First-principles data

hexagonal Ga17Nb36GeC18 (P-6m2, No. 187)
functional: r2SCAN
calculated band gap: 0.00 eV